Calculated properties

m-zirconium oxide, In replacing Zr (InZr), charge +1, spin 1, about C1 symmetry, nucleus: In with 6 O at 2.08 to 2.34 Å, part of the defect, 2.21 Å from the atom with the most spin; PBEsol on HSE06 geometries (remark: a lower, rearranged state exists; the isotropic part lacks core polarization); isotropic part of the ¹¹⁵In hyperfine interaction -78.0 MHz; axial hyperfine parameter b for indium-115 (with A∥ = a + 2b) 1.42 MHz
bixbyite indium sesquioxide (space group Ia-3), N replacing O (NO), charge +2, spin 1/2, about C1 symmetry, nucleus: In with 5 O at 2.11 to 2.23 Å and 1 N at 2.32 Å, 2.32 Å from the atom with the most spin; HSE06 (remark: the isotropic part lacks core polarization); isotropic part of the ¹¹⁵In hyperfine interaction -99.7 MHz; axial hyperfine parameter b for indium-115 (with A∥ = a + 2b) 2.63 MHz
diamond cubic Si (space group Fd-3m), In on Si's site next to Pt on Si's site, charge 0, spin 1/2, about Cs symmetry, nucleus: In with 3 Si at 2.54 to 2.55 Å and 1 Pt at 2.63 Å, part of the defect, 3.95 Å from the atom with the most spin; r2SCAN on HSE06 geometries (remark: the isotropic part lacks core polarization; in a test radical the isotropic part was over 25% off the all-electron value); isotropic part of the ¹¹⁵In hyperfine interaction -75.7 MHz; axial hyperfine parameter b for indium-115 (with A∥ = a + 2b) 7.09 MHz
indium(III) phosphide, complex formed by N replacing P and a P-on-In antisite defect (NP–PIn), charge +1, spin 1/2, about C3v symmetry, nucleus: In with 4 P at 2.54 to 2.61 Å, 7.05 Å from the atom with the most spin, mean of 3 alike; DD-PBE0 on HSE06 geometries (remark: this charge is never the stable one; the isotropic part lacks core polarization); isotropic part of the ¹¹⁵In hyperfine interaction 16.8 MHz; axial hyperfine parameter b for indium-115 (with A∥ = a + 2b) 2.39 MHz
gallium(III) nitride, complex formed by In replacing Ga and Li replacing Ga (InGa–LiGa), charge -1, spin 1/2, about Cs symmetry, nucleus: In with 4 N at 2.08 to 2.13 Å, part of the defect, 5.05 Å from the atom with the most spin; HSE06 (remark: the isotropic part lacks core polarization); isotropic part of the ¹¹⁵In hyperfine interaction -9.86 MHz; axial hyperfine parameter b for indium-115 (with A∥ = a + 2b) 3.04 MHz
monoclinic hafnium dioxide, complex formed by In replacing Hf and Lu replacing Hf (InHf–LuHf), charge -1, spin 1/2, about C1 symmetry, nucleus: In with 7 O at 2.11 to 2.38 Å, part of the defect, 2.28 Å from the atom with the most spin; r2SCAN on HSE06 geometries (remark: this charge is never the stable one; the isotropic part lacks core polarization); isotropic part of the ¹¹⁵In hyperfine interaction -60.9 MHz; axial hyperfine parameter b for indium-115 (with A∥ = a + 2b) -1.12 MHz
indium gallium zinc oxide (space group P2/m), complex formed by W replacing In and a Zn-on-Ga antisite defect (WIn–ZnGa), Ga and Zn ordered in rows, charge 0, spin 1, on the In site with 6 O at a mean 2.19 Å, about Cs symmetry, nucleus: In with 6 O at 2.14 to 2.21 Å, 3.32 Å from the atom with the most spin, mean of 2 alike; DD-PBE0 on HSE06 geometries (remark: sensitive to the k-mesh; the isotropic part lacks core polarization); isotropic part of the ¹¹⁵In hyperfine interaction 271 MHz; axial hyperfine parameter b for indium-115 (with A∥ = a + 2b) 3.00 MHz
rutile stannic oxide, complex formed by In replacing Sn and In replacing Sn (InSn–InSn), charge 0, spin 1, about Cs symmetry, nucleus: In with 6 O at 2.07 to 2.30 Å, part of the defect, 2.25 Å from the atom with the most spin; PBEsol on HSE06 geometries (remark: not a gapped ground state in this method; the isotropic part lacks core polarization); isotropic part of the ¹¹⁵In hyperfine interaction -55.1 MHz; axial hyperfine parameter b for indium-115 (with A∥ = a + 2b) -0.76 MHz